When a normal As-As bond close to the interface between Al2O3 and the As-terminated In0.5Ga0.5As(001) surface (1.2 Å into the In0.5Ga0.5As from interface 1, the upper As-terminated (001) face of In0.5Ga0.5As against Al2O3, total charge 0, reaction: among the atoms of As-As + H2, a step that breaks As-As and H-H and forms As-H and As-H) is calculated with HISS (remark: one path at one site in one model; not checked against measurements), the energy difference between final and initial states, E_f − Ei is 0.32 eV.
We ran r²SCAN+rVV10 on the etch step (*O)2SiF2 + HF(g) + H2O(g) → (*O)SiF3 + *OH + H2O(g) (HF breaking the Si-O back bond, with H2O as the proton's relay) on α-quartz SiO2(0001) with 9.7 geminal silanols per nm² (1.44 nm² cell) (remark: this method missed its lab check on barriers; a higher saddle may lie on the way; a lower path may exist; the saddle covers only a later part of the step; the saddle covers only part of the step) and found that its transition-state energy relative to the adsorbed products is 0.53 eV.
We ran HSE06 (partly with r²SCAN force constants) + T-matrix and Boltzmann transport on an iridium-on-silicon substitution (Ir_{Si}) in 3C-silicon carbide [F-43m] (defect charge +1, concentration 1e20 cm⁻³, carrier-phonon scattering not included) (remark: the same calculation in r2SCAN missed its lab check on dopants that give free carriers; from a small supercell, whose images affect the defect strongly) and found that its mean rate of pure mass-difference scattering of phonons by defects at 2 THz is 3.7 ns⁻¹, its mean rate of pure mass-difference scattering of phonons by defects at 3 THz is 48 ns⁻¹, its mean rate of pure mass-difference scattering of phonons by defects at 4 THz is 720 ns⁻¹, its mean rate of pure mass-difference scattering of phonons by defects at 6 THz is 130 ns⁻¹, its mean rate of pure mass-difference scattering of phonons by defects at 8 THz is 66 ns⁻¹ and its mean rate of pure mass-difference scattering of phonons by defects at 12 THz is 64 ns⁻¹.
We ran scalar-relativistic ωB97M-V on the sodium–phosphorus neutral-atom pair in isolation (lowest-lying state found, central collision (b = 0), energy in the centre-of-mass frame) (remark: not checked against measurements) and found that its distance of closest approach at 1000 eV is 0.363 Å and its distance of closest approach at 3000 eV is 0.2232 Å.
We ran r2SCAN on Se on O's site in beta-Ga2O3 [C2/m] (on the 4i site with 3 Ga neighbours at a mean 1.91 Å) (remark: this charge state isn't settled) and found that its minimum Se–Ga interatomic distance in charge state 0 is 2.29 Å and its Se dopant offset from the lattice site at q = 0 is 0.52 Å.
We ran HSE06 on V_O defect in the interface region of a-HfO2 on a-InGaZn4O7 (0.9 Å into the amorphous InGaZn4O7 from interface 2, total charge 0, reaction: the O vacancy + H2 → 2 H on its cations) (remark: one path at one site in one model; an end point may not be fully relaxed; not checked against measurements) and found that its energy difference between final and initial states, E_f − Ei is -0.41 eV.
When silver diffusing by the vacancy mechanism in nickel monosilicide (NiSi) [Pnma] (Ni-site species + V_Ni pair, cell setting with b < a < c) is calculated with PBEsol on r²SCAN geometries (remark: the same calculation in r2SCAN missed its lab check; an upper bound), the activation energy of diffusion at a fixed vacancy concentration is 2.39 eV.
When the gas-phase dissociation CH2=CF⁻ → CH2C + F⁻ (parent molecule: 1-fluorovinyl radical) is calculated with ωB97M-V//ωB97X-D3(BJ) (remark: not checked against measurements), the energy of dissociation at 0 K is 2.04 eV.